Calculated properties

At the r²SCAN level, monoclinic LuScAu2O6 (space group #10) (+3% isotropic strain within the (100) plane) shows a longest O bond length in the first coordination shell of 2.181 Å and a relative change in the (100) interplanar spacing of -1.546 %.

At the r²SCAN level, orthorhombic InNbO4 (space group #30) (-2.4% isotropic strain within the (001) plane) shows a longest O bond length in the first coordination shell of 2.197 Å and a relative change in the (001) interplanar spacing of 2.809 %.